Simulation summary

β-gallia, substitutional Mn on the Ga site, charge 0, spin 2, on the Ga site with 6 O at a mean 2.00 Å, about C1 symmetry, nucleus: Ga with 4 O at 1.81 to 1.87 Å, 3.35 Å from the atom with the most spin
functional: r2SCAN on HSE06 geometries
remark: the isotropic part lacks core polarization; in a test radical the isotropic part was over 25% off the all-electron value
isotropic hyperfine parameter a(⁶⁹Ga): 10.1 MHz
Ga-69 dipolar hyperfine constant A_dip (A∥ = A_iso + 2A_dip): 0.57 MHz

gallium(III) nitride, interstitial H atom next to a vacancy on the Ga sublattice, charge -1, spin 1/2, about C1 symmetry, nucleus: Ga with 4 N at 1.93 to 1.96 Å, 1.93 Å from the atom with the most spin
functional: r2SCAN on HSE06 geometries
remark: the isotropic part lacks core polarization; in a test radical the isotropic part was over 25% off the all-electron value
isotropic hyperfine parameter a(⁶⁹Ga): -99.0 MHz
Ga-69 dipolar hyperfine constant A_dip (A∥ = A_iso + 2A_dip): 1.16 MHz

gallium(III) phosphide, phosphorus–gallium divacancy, charge -3, spin 1/2, about Cs symmetry, nucleus: Ga with 3 P at 2.42 to 2.53 Å and 1 Ga at 2.82 Å, 3.46 Å from the atom with the most spin, mean of 2 alike
functional: HSE06
remark: the isotropic part lacks core polarization
isotropic hyperfine parameter a(⁶⁹Ga): 259 MHz
Ga-69 dipolar hyperfine constant A_dip (A∥ = A_iso + 2A_dip): 10.6 MHz

monoclinic IGZO [P2/m, No. 10], vacancy on the In sublattice next to substitutional W on the In site, Ga and Zn ordered in rows, charge +2, spin 1, on the In site with 6 O at a mean 2.19 Å and the In site with 6 O at a mean 2.19 Å, about C2 symmetry, nucleus: Ga with 5 O at 1.87 to 2.21 Å, 3.83 Å from the atom with the most spin, mean of 2 alike
functional: r2SCAN on HSE06 geometries
remark: the isotropic part lacks core polarization; in a test radical the isotropic part was over 25% off the all-electron value
isotropic hyperfine parameter a(⁶⁹Ga): -6.37 MHz
Ga-69 dipolar hyperfine constant A_dip (A∥ = A_iso + 2A_dip): 0.15 MHz